Simulation summary

potassium dichloroargentate (KAgCl2) in P-3m1, #164; PBEsol; elastic constant C13: 25.07 GPa; elastic constant C33: 59.50 GPa; elastic constant C44: 6.88 GPa; Poisson's ratio (Hill average): 0.412; longitudinal speed of sound in a polycrystal: 3.382 km/s; transverse speed of sound in a polycrystal: 1.311 km/s
Ti2GaS4 in Fd-3m, #227, P = 9 GPa; PBEsol; density: 4.190 g/cm³